Within HSE06, O7Pm2Zr2 (space group Ama2) (remark: 4f levels left out) is found to have a calculated least direct gap of 5.46 eV.
Sr4GdSn11O16 (space group P1) was studied in r2SCAN, where its shear modulus equals 17 GPa and its Young's modulus equals 44 GPa.